Simulation summary

With rev-vdW-DF2, we obtain for AlH$_2$I(a) → AlHI(a) + H(a) on the Mo(110) facet (remark: this method missed its lab check) an energy of the transition state relative to the gas-phase reactant of -3.68 eV. With optB88-vdW//rev-vdW-DF2, we obtain for the reaction Ru(EtCp)(dmpd)* → Ru(CH3C(CH)CHC(CH2)CH3)(EtCp)* + H* on Ru(0001) (dmpd: 2,4-dimethylpentadienyl) (remark: the same calculation in rev-vdW-DF2 missed its lab check) an energy of the transition state relative to the gas-phase reactant of -0.94 eV. Calculations on the reaction Ir(acac)(CO)2* → Ir(acac)(CO)* + CO* on Ir(111) precovered with 7.4 O per nm² (1.61 nm² cell, acac: acetylacetonate) with r²SCAN+rVV10//rev-vdW-DF2 (remark: the same calculation in rev-vdW-DF2 missed its lab check on clean surfaces' barriers) yield an energy of the transition state relative to the gas-phase reactant of -1.84 eV and an energy of the transition state less that on the clean surface, both relative to the gas of 1.37 eV. Calculations on the fragmentation of adsorbed TiBr$_4$ into adsorbed TiBr$_3$ and one bromine adatom on the Si-terminated (111) face of C54 TiSi$_2$ precovered with chlorine at an areal density of 10.3 atoms/nm² (slab area 1.36 × 10⁻¹⁴ cm² per cell) with optB88-vdW//rev-vdW-DF2 (remark: the same calculation in rev-vdW-DF2 missed its lab check on clean surfaces' barriers; the layer has a lower arrangement that the search missed; the saddle has no imaginary mode on a rigid slab; the surface itself rearranges; counts from the reactant's rearranged layer; the top may be too high, as its layer is in a higher form than the reactant's; may include a further rebuilding of the surface) yield an energy of the transition state relative to the gas-phase reactant of 0.41 eV. With optB88-vdW//rev-vdW-DF2, we obtain for the reaction RhCp(CO)2* → RhCp(CO)* + CO* on Rh(211) (remark: the same calculation in rev-vdW-DF2 missed its lab check; a lower path, on which other bonds change too, may exist; the barrier may be far too high, as the path may not begin at the reactant's lowest pose; it probably has a faster way to split) an energy of the transition state relative to the gas-phase reactant of -3.92 eV. With r²SCAN+rVV10//rev-vdW-DF2, we obtain for the reaction SiH2Cl2* → SiH2Cl* + Cl* on Si-terminated CoSi2(111) precovered with 6.3 CH2CHCH2 per nm² (slab area 1.12 × 10⁻¹⁴ cm² per cell) (remark: the same calculation in rev-vdW-DF2 missed its lab check on clean surfaces' barriers; the layer rearranges into a higher form than its reference, and a lower one may exist; the search may have missed a lower arrangement of the layer; only an estimate, as no saddle converged) an energy of the transition state relative to the gas-phase reactant of 7.01 eV. Calculations on the reaction Ni(iPr-amd)2* → Ni(CH3CH(CH2)NC(CH3)NCH(CH3)CH3)(iPr-amd)* + H* on Al/Ni-terminated NiAl(110) precovered with 0.6 iPr-amd per nm² (1.64 nm² cell, iPr-amd: N,N'-diisopropylacetamidinate) with r²SCAN+rVV10//rev-vdW-DF2 (remark: the same calculation in rev-vdW-DF2 missed its lab check on clean surfaces' barriers) yield an energy of the transition state relative to the gas-phase reactant of -1.02 eV. Calculations on the reaction Cu(hfac)(vtms)* → Cu(hfac)* + vtms* on Al-terminated θ-CuAl2(001) precovered with 15.9 Al per nm² (1.83 nm² cell, hfac: hexafluoroacetylacetonate, vtms: vinyltrimethylsilane, SiC5H12) with optB88-vdW//rev-vdW-DF2 (remark: the same calculation in rev-vdW-DF2 missed its lab check on clean surfaces' barriers; the surface itself rearranges; only an estimate, as no saddle converged; further bonds break past the saddle) yield an energy of the transition state relative to the gas-phase reactant of -2.92 eV.